Simulation summary

Co4B3 [C2/c] by PBEsol → net spin moment 0.14 Bohr magnetons per atom
B1 potassium iodide by r2SCAN → bulk elastic modulus 13 GPa [observed: bulk modulus 11.7 GPa]